Simulation summary

r²SCAN+U run on 1T-Li2NiO2 finished: formation energy from the elements = -1.71 eV/atom
r²SCANh run on Sr24Ge7O36(CO4) [I-4m2, tetragonal] finished: volume = 14.5 A^3/atom
r2SCAN meta-GGA run on CoGa15Si16O48 [P31m] (remark: the magnetic order is undecided) finished: net magnetization = 0.03 Bohr magnetons per atom
r2SCAN meta-GGA run on Heusler Ru2CrGe finished: theoretical energy gap = 0.13 eV
r2SCAN meta-GGA run on Sr5LaO6 [C2/m, monoclinic], (1 3 1) facet finished: surface energy σ = 0.47 J m⁻²
QSGW with the vertex run on Ga2BiP [I-42d, tetragonal] finished: quasiparticle band gap from QSGW including vertex corrections = 0.47 eV, vertex-corrected QSGW direct band gap = 0.47 eV
r2SCAN meta-GGA run on Hf6MnRu5 [Immm, orthorhombic] finished: ρ = 13.57 g cm⁻³, signed distance to the hull of all other phases (positive above) = 19 meV per atom, atomization energy per atom = 6.80 eV/atom, density of states at the Fermi level = 0.20 per eV per atom
r2SCAN meta-GGA run on Ti4Cd2O [C2/m, monoclinic], (1 0 0) facet finished: work function φ = 4.27 eV
HSE06 hybrid DFT run on Bi4O4Se3 [Amm2, orthorhombic] finished: theoretical smallest valence-to-conduction band separation at the same k-point = 1.59 eV
r2SCAN meta-GGA run on Ti3Ag2 [I4/mmm] finished: volume = 17.1 A^3/atom
r2SCAN meta-GGA run on ZrAuZn4 [P6/mmm], (0001) surface (remark: on (0001), N next to Au and Zn, H to Au) finished: NH3 dissociated-state energy with the fragments next to each other (r2SCAN meta-GGA) = 0.53 eV
r²SCAN+rVV10 run on As2P2S7 [P21/c, monoclinic] finished: formation energy from the elements = -0.23 eV/atom
r²SCAN+rVV10 run on (CH7N4)(C3H2O5N5) [P-1, triclinic] finished: incompressibility = 25 GPa
r²SCAN+rVV10 run on Ca5In2Sb6 [Pbam, orthorhombic] finished: incompressibility = 41 GPa; vs observed: bulk modulus 38.2 GPa (speed of sound)
r2SCAN meta-GGA run on RbHfF5 [Cmce, orthorhombic] finished: electronic dielectric permittivity εel (r2SCAN meta-GGA) = 2.29
r2SCAN meta-GGA run on Ca4Mg3 [R-3] finished: net magnetization = 0.00 Bohr magnetons per atom